When a zirconium–hydrogen defect pair (Zr_Hf–H_i) in monoclinic HfO2 (net spin moment: 1 μB for charge 0, 0 μB for charge -1, metastable defect configuration for charge -1) is calculated with HISS (remark: one charge is never the lowest (negative U); a lower electronic state was found; such values missed their lab check), the vertical photoionization energy (electron release from charge -1) is 1.12 eV. We ran r2SCAN on rhodium on the gallium site (Rh_Ga) in InGaZnO4 in P2/m, monoclinic (ordered cations, spin moment of 2 μB in the 0 charge state and 1 μB in the -1 charge state) (remark: one charge would lose its carrier to a band; such energies were too low in their lab check) and found that its vertical photoionization energy (electron release from charge -1) is 0.57 eV and its vertical emission energy if radiative (hole capture at charge -1) is 1.22 eV. When Re on Zr's site in monoclinic ZrO2 in P21/c (net spin 3 μB at charge 0 and 2 μB at charge -1) is calculated with HSE06 (remark: such energies were too low in their lab check), the vertical photoionization energy (electron release from charge -1) is 1.46 eV. We ran DD-r2SCAN on niobium on the silicon site (Nb_Si) in beta-Si3N4 in P63/m, hexagonal (total magnetic moment 1 μB for q = -2 and 0 μB for q = -3) (remark: one charge is never the lowest (negative U); such values missed their lab check) and found that its vertical photoionization energy (electron release from charge -3) is 2.56 eV and its vertical emission energy if radiative (hole capture at charge -3) is 4.39 eV. When Tc on Ga's site in beta-Ga2O3 in C2/m (on the Ga site with 6 O neighbours at a mean 2.00 Å, net spin 3 μB at charge +1 and 2 μB at charge 0) is calculated with HSE06 (remark: such energies were too low in their lab check), the vertical photoionization energy (electron release from charge 0) is 1.51 eV. When a boron–hydrogen defect pair (B_Si–H_i) in α-quartz SiO2 in P3221, trigonal (total magnetic moment 1 μB for q = -1 and 0 μB for q = -2) is calculated with r2SCAN (remark: one charge is never the lowest (negative U); it has rearranged away from the named sites; the pair isn't bound at some charges; such energies were too low in their lab check), the vertical photoionization energy (electron release from charge -2) is 4.33 eV and the vertical emission energy if radiative (hole capture at charge -2) is 2.28 eV.